Simulation summary

At the r2SCAN with semicore states level, a Zn atom (bonded to 4 O at 1.93 to 2.11 Å) (the higher in coupling of 2 such) in amorphous InGaZnO_x (In/Ga/Zn molar ratio 1/1/2) (defect-free, quenched sample 4) (remark: such values missed their lab check; a learned potential made the glass; the sign means little, as η is near 1) shows a zinc-67 quadrupolar coupling C_Q of -18.4 MHz.

According to r2SCAN+rVV10, wurtzite ZnO with Li on 25% of the cation sites and In on 25% of the cation sites (stress-free, one quasi-random Zn24Li12In12O48 cell) has a theoretical density of 5.439 g/cm^3, an effective polar phonon frequency normal to the c axis of 341 cm^-1 and an effective polar phonon frequency along c of 291 cm^-1.